Computed values

Crystal	Symmetry	Theory	Result
Au2Pd9Zr	P4/mmm	DFT-r2SCAN	⟨ε2^inter⟩ (800–2500 nm) 51
pyrite-type MgTe2	-	GW (G₀W₀@r2SCAN)	theoretical energy band gap 2.16 eV
Mn2CoS4	Fd-3m	DFT-r2SCAN	average atomic basin volume of cobalt from Bader analysis 12.5 Å³; average atomic basin volume of manganese from Bader analysis 9.8 Å³; average atomic basin volume of sulfur from Bader analysis 22.3 Å³
CrMnLi2F6	P1	DFT-HSE06	size of the largest magnetic moment inside any manganese atomic sphere 4.25 μB; size of the largest magnetic moment inside any chromium atomic sphere 3.12 μB
GaFeNb	P-62m	DFT-r2SCAN	elastic modulus c11 251 GPa; elastic modulus c12 68.4 GPa; elastic modulus c13 112 GPa; elastic modulus c33 232 GPa; elastic modulus c44 89.8 GPa
PtSeS	R-3m	r2SCAN+rVV10	E(VB) − E(VB−1) 0.18 eV
GaCd2AgTe4	I-42m	r2SCAN+rVV10 shifted to the HSE06 gap	ordinary refractive index at 589 nm 3.28; refractive index n in the crystallographic c direction at λ = 589 nm 3.22
CH2HgN5	P21/c	r2SCAN+rVV10	elastic modulus c46 4.4 GPa
RbSiS3	P-1	r2SCAN + spin-orbit coupling	spin-orbit-induced spin splitting in the valence band 0.00 meV; spin-splitting parameter α of the valence band 0.00 eV Å; conduction-band spin splitting Δc 0.00 meV; conduction-band spin-splitting coefficient α 0.00 eV Å
ZnNb4Ti	P4/mmm	DFT-r2SCAN	CIELAB lightness 80; CIE 1976 a* coordinate 3; b* value 2; chroma (C*ab) 3
ZrLi2GeS4	P2/m	r2SCAN shifted to the HSE06 gap	index of refraction for 589 nm light polarized perpendicular to the bc-plane 2.84; refractive index along the b axis at 589 nm 3.87; refractive index n in the crystallographic c direction at λ = 589 nm 4.79
Al2Pt8Mn	C2/m	DFT-r2SCAN	avg. Bader charge (Mn) 1.10 e; avg. Bader charge (Pt) -0.70 e; avg. Bader charge (Al) 2.23 e
Rh2EuP2	I4/mmm	DFT-r2SCAN	energy width ΔE of the hyperbolic window 0.00 eV; ⟨ε2^inter⟩ (800–2500 nm) 37
RbAgMnSe2	Cmme	r2SCAN+rVV10	net magnetic moment μ 0.00 μ_B/atom
Ni5YSi3	Pnma	DFT-r2SCAN	elastic modulus c44 114 GPa; elastic modulus c55 72.0 GPa; elastic modulus c66 66.4 GPa
MnSrNa2Br8	P2/m	r2SCAN+U+rVV10 shifted to the HSE06 gap	refractive index along the b axis at 589 nm 1.40; refractive index n at 40° from [100] (λ = 589 nm) 1.61; principal refractive index at 589 nm (axis inclined 22° to c) 2.08
AlRb3Cl6	P21/c	r2SCAN+rVV10	Rb 4p PDOS per atom integrated over occupied states 6.0; rubidium 4p band centre (filled states only, valence band top at zero) -8.56 eV; Al 3p PDOS per atom integrated over occupied states 1.5; Cl 3p PDOS per atom integrated over occupied states 5.6; chlorine 3p band centre (filled states only, valence band top at zero) -1.14 eV
ReOBr4	I4/m	r2SCAN+rVV10	O quadrupolar coupling magnitude 0.729 MHz; highest nuclear quadrupole resonance frequency of oxygen 0.219 MHz; principal EFG component Vzz at the Br site 28.6 ×10²¹ V/m²; asymmetry parameter of the electric field gradient at Br 0.82; Br quadrupolar coupling magnitude 214 MHz; highest nuclear quadrupole resonance frequency of bromine 118 MHz
KBiPo2	R-3m	r2SCAN+rVV10	K 3p PDOS per atom integrated over occupied states 6.0; potassium 3p band centre (filled states only, valence band top at zero) -13.97 eV; Bi 6s PDOS per atom integrated over occupied states 2.0; bismuth 6s band centre (filled states only, valence band top at zero) -10.17 eV; Bi 6p PDOS per atom integrated over occupied states 2.6; bismuth 6p band centre (filled states only, valence band top at zero) -2.65 eV
RbCmO2	R-3m	DFT-r2SCAN	O 2p PDOS per atom integrated over occupied states 5.0; oxygen 2p band centre (filled states only, valence band top at zero) -2.51 eV
EuHf(PO4)2	C2/m	DFT-HSE06	theoretical smallest direct band-gap energy Eg,dir 3.02 eV; theoretical fundamental gap including spin–orbit effects 2.74 eV
Mg3CrTa3N8	R-3m	DFT-r2SCAN	E_coh (SOC) 5.79 eV atom⁻¹
BHSe	C2/m	r2SCAN+rVV10	B 2p PDOS per atom integrated over occupied states 2.3; H 1s PDOS per atom integrated over occupied states 0.9; hydrogen 1s band centre (filled states only, valence band top at zero) -4.30 eV; Se 4p PDOS per atom integrated over occupied states 4.0; selenium 4p band centre (filled states only, valence band top at zero) -2.69 eV
InCu2Tb2	P4/mbm	DFT-r2SCAN	imaginary part of the interband dielectric function at 3 eV 12; imaginary part of the interband dielectric function at 5 eV 6.0